First-principles data

We ran HSE06@PBE on a two-dimensional crystal of Si₂Ge₂H (H → Cl in the outermost H layer) and found that its ionization potential is 6.23 eV.
We ran r2SCAN meta-GGA on a (010)-oriented surface of orthorhombic ZnCdO₂ [Pmn2₁] (6.1 Å thin film) and found that its ionization potential is 5.64 eV.
We ran HSE06@PBE on a (110)-oriented surface of cubic Li₂O (dilithium oxide) [Fm-3m] (11.5 Å thin film) and found that its ionization potential is 6.15 eV.
When a (11-20)-oriented surface of trigonal HgCdSSe [P3m1] (4.2 Å thin film) is calculated with HSE06 hybrid DFT, the ionization potential is 6.24 eV.
When a two-dimensional crystal of rhombohedral GeCr₂SiTe₆ [R3] (layer count 2) is calculated with PBE+D3(BJ), the ionization potential is 4.90 eV.
When the (110) surface of chalcopyrite CuAlS2 [I-42d] (3.8 Å film) is calculated with PW91+U, the ionization potential is 6.48 eV.
When a (100)-oriented surface of orthorhombic Cs₃BrI₂ [Cmmm] (6.3 Å thin film) is calculated with DFT (PBEsol), the ionization potential is 4.89 eV.
When a (11-20)-oriented surface of hexagonal cadmium(II) telluride (9.3 Å thin film) is calculated with PBEsol+D3(BJ), the ionization potential is 5.43 eV. Experimentally, CdTe (F-43m) has an ionisation energy of 5.72 eV.
We ran HSE06 hybrid DFT on the (100) surface of GaAl4Sb5 [Imm2] (4.4 Å film) and found that its ionization potential is 5.56 eV.
We ran DFT (PBE) on a (100)-oriented surface of monoclinic GaScO₃ [C2/m] (19.0 Å thin film) and found that its ionization potential is 6.45 eV.
When the (11-20) surface of Zn5S3Se2 [R3m] (7.7 Å film) is calculated with DFT (PBE), the ionization potential is 5.83 eV.
We ran optB88-vdW on tellurium incorporated on the sulfur sublattice (TeS) in a sheet of Hf₃Se₅S (1 in every 4 substituted) and found that its ionization potential is 5.80 eV.